## (0001) surface of β-Si3N4 bearing 6.0 NH2 and 6.0 NH per nm², with 4.0 NH2 per nm² replaced by F, one impact of a neutral 25 eV Ar atom, incidence: normal, impact parameters: 1.43 Å (F, 0.2 Å deep) and 1.64 Å (H, 0.8 Å deep), slab temperature: 0 K, depth origin: topmost host atom, positive downward
r²SCAN molecular dynamics results
remark: one trajectory, not a mean
instantaneous separation r between the projectile and its nearest neighbour at 1.2 fs: 3.22 angstrom
instantaneous separation r between the projectile and its nearest neighbour at 7.1 fs: 2.65 angstrom
instantaneous separation r between the projectile and its nearest neighbour at 13 fs: 2.16 angstrom
instantaneous separation r between the projectile and its nearest neighbour at 19 fs: 1.86 angstrom
instantaneous separation r between the projectile and its nearest neighbour at 26.9 fs: 1.89 angstrom
instantaneous separation r between the projectile and its nearest neighbour at 31.4 fs: 1.80 angstrom